{"compound": "HfZr4Zn", "space_group": "P4/mmm", "method": "DFT-PBEsol", "stiffness matrix element C33 [GPa]": 128.2, "stiffness matrix element C44 [GPa]": 47.68, "orientationally averaged unscreened plasma frequency [eV]": 4.000, "free-carrier plasma energy in the ab plane [eV]": 4.411, "ħω_p,c [eV]": 3.014, "direction-averaged resistivity scaling figure of merit (ρ0λ) [10⁻¹⁶ Ω m²]": 11.23}
{"compound": "WMoO5", "space_group": "#107", "method": "DFT-r2SCAN", "stiffness matrix element C33 [GPa]": 146.0, "stiffness matrix element C44 [GPa]": 15.36, "Poisson's ratio from the Hill-averaged bulk and shear moduli": 0.351}
{"compound": "IrBaBr6", "space_group": "#166", "method": "DFT (LDA)", "stiffness matrix element C33 [GPa]": 94.87, "stiffness matrix element C44 [GPa]": 26.93, "Poisson's ratio from the Hill-averaged bulk and shear moduli": 0.324, "longitudinal sound velocity vl (polycrystalline) [km/s]": 3.411, "S-wave velocity of the polycrystalline material [km/s]": 1.739, "Debye temperature from elastic constants [K]": 194.1}
{"compound": "Hf3C2N", "space_group": "#164", "method": "DFT-HSE06", "stiffness matrix element C33 [GPa]": 520.8, "stiffness matrix element C44 [GPa]": 205.9, "Poisson's ratio from the Hill-averaged bulk and shear moduli": 0.187, "longitudinal sound velocity vl (polycrystalline) [km/s]": 6.388, "S-wave velocity of the polycrystalline material [km/s]": 3.963, "Debye temperature from elastic constants [K]": 564.8}
{"compound": "Li2Zn3Al", "space_group": "R-3m", "method": "DFT-PBEsol", "stiffness matrix element C33 [GPa]": 140.1, "stiffness matrix element C44 [GPa]": 41.00, "orientationally averaged unscreened plasma frequency [eV]": 5.780, "free-carrier plasma energy in the ab plane [eV]": 5.757, "ħω_p,c [eV]": 5.827, "direction-averaged resistivity scaling figure of merit (ρ0λ) [10⁻¹⁶ Ω m²]": 13.55}
{"compound": "Sn2PtBaSi", "space_group": "#107", "method": "HSE12s", "stiffness matrix element C33 [GPa]": 136.4, "stiffness matrix element C44 [GPa]": 50.60, "maximum phonon frequency at Γ (simulation cell) [cm⁻¹]": 319.9, "excess enthalpy over a mechanical mixture of I4mm BaPtSn3 and I4mm BaPtSi3 [meV/atom]": 26.04, "Poisson's ratio from the Hill-averaged bulk and shear moduli": 0.247, "longitudinal sound velocity vl (polycrystalline) [km/s]": 4.127}
{"compound": "Cs3K2AgSb2", "space_group": "R-3m", "method": "DFT (LDA)", "stiffness matrix element C33 [GPa]": 44.13, "stiffness matrix element C44 [GPa]": 6.13, "Poisson's ratio from the Hill-averaged bulk and shear moduli": 0.280, "longitudinal sound velocity vl (polycrystalline) [km/s]": 2.645, "S-wave velocity of the polycrystalline material [km/s]": 1.463, "Debye temperature from elastic constants [K]": 144.2}
{"compound": "MoY6O12", "space_group": "#148", "method": "DFT-PBEsol", "stiffness matrix element C33 [GPa]": 265.0, "stiffness matrix element C44 [GPa]": 75.34, "Poisson's ratio from the Hill-averaged bulk and shear moduli": 0.304, "longitudinal sound velocity vl (polycrystalline) [km/s]": 6.730, "S-wave velocity of the polycrystalline material [km/s]": 3.569, "Debye temperature from elastic constants [K]": 502.1}
{"compound": "Hf2Zr2C", "space_group": "P-3m1", "method": "DFT-PBEsol", "stiffness matrix element C33 [GPa]": 212.6, "stiffness matrix element C44 [GPa]": 43.63, "Poisson's ratio from the Hill-averaged bulk and shear moduli": 0.279, "longitudinal sound velocity vl (polycrystalline) [km/s]": 4.570, "S-wave velocity of the polycrystalline material [km/s]": 2.529, "Debye temperature from elastic constants [K]": 316.8}
{"compound": "Bi2Li2O2SSe", "space_group": "#99", "method": "rVV10", "stiffness matrix element C33 [GPa]": 84.96, "stiffness matrix element C44 [GPa]": 22.74, "Poisson's ratio from the Hill-averaged bulk and shear moduli": 0.294}
{"compound": "ZnIr3Y2", "space_group": "#166", "method": "DFT-PBEsol", "stiffness matrix element C33 [GPa]": 288.4, "stiffness matrix element C44 [GPa]": 47.16, "orientationally averaged unscreened plasma frequency [eV]": 3.656, "free-carrier plasma energy in the ab plane [eV]": 3.463, "ħω_p,c [eV]": 4.014, "direction-averaged resistivity scaling figure of merit (ρ0λ) [10⁻¹⁶ Ω m²]": 14.18}
{"compound": "GaNbCl6", "space_group": "#148", "method": "DFT-PBEsol", "stiffness matrix element C33 [GPa]": 20.71, "stiffness matrix element C44 [GPa]": 9.86, "Poisson's ratio from the Hill-averaged bulk and shear moduli": 0.239, "longitudinal sound velocity vl (polycrystalline) [km/s]": 2.541, "S-wave velocity of the polycrystalline material [km/s]": 1.487, "Debye temperature from elastic constants [K]": 165.4}